DFT results

monoclinic LuBi7V24O72 (C2) by r²SCAN → magnetic moment 0.00 μB per atom
orthorhombic SrAgSn (Pnma) by r²SCAN → magnetic moment 0.00 μB per atom
orthorhombic Hf2ZrGe2 (Cmmm) by r²SCAN → magnetic moment 0.00 μB per atom
orthorhombic La5Ge4 (Pnma) by r²SCAN (remark: the magnetic order is undecided) → magnetic moment 0.10 μB per atom
A15 trivanadium silicide by r²SCAN (remark: the magnetic order is undecided) → magnetic moment 0.19 μB per atom
orthorhombic perovskite CaCrO3 by r2SCAN+U+rVV10 → magnetic moment 0.00 μB per atom
tetragonal Sr5Sn2Bi (I4/mcm) by r²SCAN (remark: the magnetic order is undecided) → magnetic moment 0.12 μB per atom
Ru2WSi (I4/mmm) by r²SCAN → magnetic moment 0.38 μB per atom
tetragonal ordered Sc4.5In1.5N (P4/mmm) by r2SCAN+rVV10 → magnetic moment 0.00 μB per atom
monoclinic Zr24P8H (P2) by r2SCAN+rVV10 → magnetic moment 0.00 μB per atom
orthorhombic Hf5Rh2In4 (Pbam) by r²SCAN → magnetic moment 0.00 μB per atom
cubic MgRh2Ge (Fm-3m) by r2SCAN+rVV10 → magnetic moment 0.00 μB per atom